CdMg₂S₂Se [R3m], at 8 GPa by GGA-PBEsol => calculated lowest direct bandgap 1.798 eV
Cd₄ZnSTe₄ [R3m], -0.5% biaxial strain in the (11-20) plane by LDA => E(ε) − E(0) 0.393 meV/atom, ⟨σ∥⟩ (tension positive) -0.407 GPa
sodium ozonide [P2₁], -1% uniaxial strain along [001] by PET-OMat-S (machine-learned potential) => lowest optical-branch frequency at the BZ center (negative for an imaginary mode) 86.72 1/cm
VTaNb [P3m1] by PET-OMat-S (machine-learned potential) => bulk modulus 172 GPa
Sr2AgAs [R-3m] by MACE-MPA-0 (machine-learned potential) (remark: without LO-TO splitting) => highest phonon wavenumber at q = 0 (without LO–TO splitting) 139 1/cm
LiGaGe [F4̄3m], on the lattice of LiAlGe by r²SCAN+D3(BJ) => calculated E_gap 0.31 eV
Zn₂PdNi [P4/mmm] by vdW-DF2 => lowest optical-branch frequency at the BZ center (negative for an imaginary mode) 94.90 1/cm
Sr2InO3H [I4mm] by AFQMC => cohesive energy per atom 4.418 eV atom⁻¹